{"formula": "V_O centre in the near-interface region of the SiO2/4H-SiC(1-100) system", "case": "interface 1, depth 4.4 Å into a-SiO2, 2 silicon neighbors", "xc": "hybrid DFT (HSE06)", "remark": "one site in one model; a metastable level; this method missed its lab check", "transition level above valence band of amorphous SiO2 (+1/0) [eV]": 2.30, "transition level below conduction band of amorphous SiO2 (+1/0) [eV]": 5.17}